Simulation summary

## Sm3Ga5SiO14 (P3)
r2SCAN meta-GGA results
density: 6.26 g/cm³
energy above competing phases: 34 meV/atom